Computed values

PBEsol+DMFT run on A15 IrMo3 finished: largest lasting magnetic moment of any d shell in the paramagnetic regime = 0.130 Bohr magnetons, maximum instantaneous local moment of a d shell = 1.770 Bohr magnetons, QP mass enhancement = 1.114
PBEsol+DMFT run on La2Co4AsP3 in Amm2 finished: largest lasting magnetic moment of any d shell in the paramagnetic regime = 0.384 Bohr magnetons, maximum instantaneous local moment of a d shell = 1.416 Bohr magnetons, QP mass enhancement = 1.623
PBEsol+DMFT run on cubic FeGa2Mn in #225 finished: largest lasting magnetic moment of any d shell in the paramagnetic regime = 2.837 Bohr magnetons, maximum instantaneous local moment of a d shell = 3.146 Bohr magnetons
PBEsol+DMFT run on tetragonal RhW in #123 finished: largest lasting magnetic moment of any d shell in the paramagnetic regime = 0.025 Bohr magnetons, maximum instantaneous local moment of a d shell = 1.266 Bohr magnetons, QP mass enhancement = 1.041
PBEsol+DMFT run on trigonal AgRh2Ru3 in #156 finished: largest lasting magnetic moment of any d shell in the paramagnetic regime = 0.217 Bohr magnetons, maximum instantaneous local moment of a d shell = 1.616 Bohr magnetons, QP mass enhancement = 1.230
PBEsol+DMFT run on tetragonal GePd5Sn in #123 finished: largest lasting magnetic moment of any d shell in the paramagnetic regime = 0.000 Bohr magnetons, maximum instantaneous local moment of a d shell = 0.710 Bohr magnetons, QP mass enhancement = 1.023
PBEsol+DMFT run on TaRh2B4 in Immm, -1.5% uniaxial strain along [001] finished: largest lasting magnetic moment of any d shell in the paramagnetic regime = 0.048 Bohr magnetons, maximum instantaneous local moment of a d shell = 1.256 Bohr magnetons, QP mass enhancement = 1.051
PBEsol+DMFT run on TaRuCoAl in P4mm finished: largest lasting magnetic moment of any d shell in the paramagnetic regime = 0.261 Bohr magnetons, maximum instantaneous local moment of a d shell = 1.451 Bohr magnetons, QP mass enhancement = 1.302
PBEsol+DMFT run on orthorhombic As2FeO in #26, -3.6% uniaxial strain along [100] finished: largest lasting magnetic moment of any d shell in the paramagnetic regime = 3.757 Bohr magnetons, maximum instantaneous local moment of a d shell = 3.800 Bohr magnetons
PBEsol+DMFT run on MnP-type CoP finished: largest lasting magnetic moment of any d shell in the paramagnetic regime = 0.099 Bohr magnetons, maximum instantaneous local moment of a d shell = 1.344 Bohr magnetons, QP mass enhancement = 1.260
PBEsol+DMFT run on tetragonal CoFeNi in #107 finished: largest lasting magnetic moment of any d shell in the paramagnetic regime = 1.898 Bohr magnetons, maximum instantaneous local moment of a d shell = 2.433 Bohr magnetons
PBEsol+DMFT run on TaRuSb in F-43m, +1.2% uniaxial strain along [001] finished: largest lasting magnetic moment of any d shell in the paramagnetic regime = 0.000 Bohr magnetons, maximum instantaneous local moment of a d shell = 1.440 Bohr magnetons